compound & space group & method & remark & effective mass of electrons [m0] \\
\hline
Bi1 Sb3 Te6 & Pm & r2SCAN+D4 & - & 0.12 \\
Ag1 Sc1 Se2 & I$\bar{4}$2d & r²SCAN & - & 1.05 \\
Al1 Fe1 La2 O6 & I4/m & r2SCAN+rVV10 & not the ground state; doubtful & 2.27 \\
FrLiMgTeSe & C2221 & PBEsol & - & 0.19 \\
Ca2 Hf1 N4 Zr1 & P2/m & PBEsol & doubtful & 0.24 \\
As1 Lu1 O6 Sr2 & C2/m & PBEsol & doubtful & 0.40 \\
Ba1 Bi2 Ca2 & P$\bar{3}$m1 & EV93 & - & 0.55 \\
At1 Cl1 H8 N2 & F$\bar{4}$3m & rVV10 & - & 0.28 \\
Al1 In2 N5 Sc2 & R$\bar{3}$m & PBEsol & - & 0.43 \\
Rb2SCl4IBr & I4mm & PBEsol & - & 0.37 \\
Cs2ZrCl6 & P-3m1 & r2SCAN+D3(BJ)+SOC & doubtful & 2.70 \\
C4 Ca1 N4 S4 Sr1 & C2 & r²SCAN & doubtful & 1.54 \\
Li1 Nb1 O8 Ta2 & C2 & r²SCAN & - & 1.43 \\
RbKAgP & P21/m & r2SCAN+rVV10 & - & 0.38 \\
Ag1 As1 Sc2 Se2 & I$\bar{4}$m2 & r²SCAN & - & 1.16 \\
HfZr3F8 & R3m & v2-sregTM & - & 0.98 \\
Ca4 Cl1 I1 N2 & P$\bar{6}$m2 & r²SCAN & - & 0.73 \\
Au1 Cl2 H1 K4 & P2/m & LDA (VWN) & - & 0.46 \\
K2NbSbO6 & Fm-3m & r²SCAN & - & 0.34 \\
Li1 N1 Sr1 & I4mm & PBEsol & - & 0.23 \\
Al2WO6 & P-31m & LDA & - & 1.44 \\
scandium sesquiselenide & P2$_{1}$/m & PBEsol & doubtful & 0.68 \\
Br1 Ca1 O6 Rh1 & P312 & LAK & - & 1.48 \\
Al1 Ga1 Se3 & Cc & HISS & doubtful & 0.41 \\